Calculated properties

- CaSc4Ni5 (P4/mmm), (110) surface, 4.5 Å film: DFT-r2SCAN avg. NN distance rNN 2.463 angstrom, geometric slab thickness excluding atomic radii 2.805 angstrom, minimum interatomic distance 2.346 angstrom
- AsGa2InSb2 (010) surface (Cm), 4.3 Å film: DFT-r2SCAN avg. NN distance rNN 2.520 angstrom, geometric slab thickness excluding atomic radii 2.930 angstrom, minimum interatomic distance 2.399 angstrom
- SrS2 (C2/c), (010) surface, 4.5 Å film: DFT-HSE06 avg. NN distance rNN 2.348 angstrom, geometric slab thickness excluding atomic radii 3.445 angstrom, minimum interatomic distance 2.099 angstrom
- CrNi4 intermetallic (I4/m), (110) face, 7.8 Å film: DFT-r2SCAN avg. NN distance rNN 2.375 angstrom, geometric slab thickness excluding atomic radii 6.788 angstrom, minimum interatomic distance 2.350 angstrom
- niobium vanadium carbide Nb2VC2 (C2/m), (001) face, 11.0 Å film: DFT-r2SCAN avg. NN distance rNN 2.013 angstrom, geometric slab thickness excluding atomic radii 9.672 angstrom, minimum interatomic distance 1.855 angstrom
- gold silver germanide Au6Ag2Ge (Cmmm), (010) face, 7.0 Å film: DFT-r2SCAN avg. NN distance rNN 2.771 angstrom, geometric slab thickness excluding atomic radii 5.030 angstrom, minimum interatomic distance 2.740 angstrom
- MgPd6Ag5 intermetallic (Cmmm), (010) face, 6.0 Å film: DFT-r2SCAN avg. NN distance rNN 2.742 angstrom, geometric slab thickness excluding atomic radii 4.245 angstrom, minimum interatomic distance 2.683 angstrom
- titanium ruthenium phosphide TiRuP (P-62m), (10-10) face, 16.1 Å film: DFT-r2SCAN avg. NN distance rNN 2.429 angstrom, geometric slab thickness excluding atomic radii 14.71 angstrom, minimum interatomic distance 2.344 angstrom